Calculated properties

r²SCAN predicts that a tetragonal CuMnFeS<sub>4</sub>(100) slab [P4<sub>1</sub>22, tetragonal] (top layer half a plane of S, then half a plane of Mn, half a plane of S and Cu<sub>2</sub>MnFeS<sub>4</sub>) has a moment within spheres of topmost atoms (Mn) of 3.22 μB and a moment within spheres of topmost atoms (Fe) of 2.83 μB. r²SCAN gives a tetragonal BaLaMgRuO<sub>6</sub>(100) slab [I-4, tetragonal] (top layer half a plane of O, then half a plane of O and BaLaMgRuO<sub>2</sub>) a moment within spheres of topmost atoms (Ru) of 1.34 μB. r²SCAN gives an α-elemental gadolinium(0001) slab (top layer Gd, then Gd) a moment within spheres of topmost atoms (Gd) of 7.83 μB. r²SCAN gives the (10-10) surface of HfMnGe [P-62m] (ending in Hf over Ge) a moment within spheres of topmost atoms (Hf) of 0.06 μB and a moment within spheres of topmost atoms (Mn) of 3.88 μB. r2SCAN+U predicts that a trigonal FeAl<sub>2</sub>F<sub>9</sub>(01-11) slab [P-3m1, trigonal] (top layer half a plane of F, then FeAl<sub>2</sub>F<sub>6</sub>) has a moment within spheres of topmost atoms (Fe) of 3.89 μB. r²SCAN gives an alpha-Sr<sub>2</sub>Cu(BO<sub>3</sub>)<sub>2</sub>(21-1) slab (top layer O (out of BO<sub>2</sub>), then O (out of BO), B (out of BO), BO (out of BO<sub>2</sub>) and Sr<sub>2</sub>O<sub>2</sub>) a moment within spheres of topmost atoms (Cu) of 0.66 μB. r²SCAN gives the (10-11) surface of CaNi5 [P6/mmm] (ending in half a plane of Ni over Ni and CaNi2) a moment within spheres of topmost atoms (Ni) of 0.81 μB. r²SCAN gives the (111) surface of CuPO3F [P-1] (ending in OF over Cu) a moment within spheres of topmost atoms (Cu) of 0.65 μB.